When the reaction O-GaEt2* + NH3 → O-GaEt(NH2)* + C2H6 (co-reactant's ligand exchange; following O-H* + GaEt3 → O-GaEt2* + C2H6; the grafted Ga is bonded to one O and one OH of the surface) on SiO$_2$(101) surface (α-cristobalite) bearing 4.9 OH/nm² as single silanols (slab model with a 1.63 nm² lateral cell) is calculated with transition-state theory on ωB97M-V//r2SCAN+rVV10 with a CCSD(T) cluster correction (remark: r2SCAN+rVV10 missed its lab check on barriers), the lg(k/s⁻¹), adsorbed state → TS, at 400 °C is 2.3. When the reaction SiH2Cl2(g) → SiHCl2* + H* (dissociative adsorption) at the two atoms of one dimer (bare Si and bare Si) on adsorbate-free Si(001)-(2×1) strained biaxially by −1.5% in the surface plane (slab model with a 2.29 nm² lateral cell) is calculated with transition-state theory on r2SCAN+rVV10 (remark: this method missed its lab check on barriers), the lg(k/s⁻¹), adsorbed state → TS, at 800 °C is 10.7 and the lg(k/s⁻¹), adsorbed state → TS, at 1000 °C is 10.9. We ran transition-state theory on rev-vdW-DF2//r2SCAN+rVV10 on the reaction PH3(g) → PH2* + H* (dissociative adsorption) at the two atoms of one dimer (bare Si and bare Si) on clean 2×1 surface of pseudomorphic Si$_{0.5}$Ge$_{0.5}$(001) with the Si in-plane lattice parameter (in-plane strain −2.0%) (slab model with a 2.36 nm² lateral cell) (remark: r2SCAN+rVV10 missed its lab check on barriers; one random arrangement of the alloy) and found that its lg(k/s⁻¹), adsorbed state → TS, at 800 °C is 8.8 and its lg(k/s⁻¹), adsorbed state → TS, at 1000 °C is 9.4.